DFT results

PBEsol on HSE06 geometries gives a vacancy of O in cubic Y2O3 (Ia-3) (charge -1, spin 1/2, about C1 symmetry, nucleus: Y with 6 O at 2.25 to 2.34 Å, 3.85 Å from the atom with the most spin) a net spin on the atom (in its Voronoi cell) of 0.073 electrons.